Simulation summary

We ran BEEF-vdW on orthorhombic ordered Ru2Si0.5Ge0.5 [Pmn2_1] and found that its atomic volume is 13.8 Å^3/atom.
We ran PBEsol on scheelite-type lithium scandium tetrafluoride and found that its atomic volume is 10.3 Å^3/atom.
When hexagonal Ni3YSi2 [P6/mmm] is calculated with r2SCAN, the atomic volume is 13.7 Å^3/atom.
When orthorhombic ScAsSe [Pnma] is calculated with r2SCAN, the atomic volume is 19.8 Å^3/atom.
When orthorhombic AuNiAg2 [Cmmm] is calculated with r2SCAN, the atomic volume is 15.6 Å^3/atom.
We ran r2SCAN on monoclinic CoRhIrV [P2/m] and found that its atomic volume is 12.7 Å^3/atom.
We ran PBEsol on orthorhombic ZnZr2C [Cmcm] and found that its atomic volume is 15.9 Å^3/atom.
We ran rev-vdW-DF2 on monoclinic Al2TeSeS3 [Cm] and found that its atomic volume is 24.0 Å^3/atom.